| compound | symmetry | case | method | remark | result |
|---|---|---|---|---|---|
| barium indium germanide Ba3In2Ge2 | Immm | (100)-oriented surface, 11.2 Å film | r2SCAN+SOC | doubtful: it includes the strain energy of another functional's geometry | surface energy 0.74 J m-2 |
| cesium rubidium bromide CsRb4Br5 | I4/mmm | - | DFT-HSE06 | - | computed minimum direct band gap 5.353 eV |
| cesium vanadium sulfide CsVS3 | P-1 | - | DFT-PBEsol | - | a 5.807 angstrom; unit cell dimension b 7.066 angstrom; c-axis lattice parameter 7.769 angstrom |
| lanthanum antimonide La3Sb | Pm-3m | germanium replacing antimony (GeSb), 1 in 8 | SG4 | - | DOS within ~0.4 eV of E_F 1.185 states/eV per atom |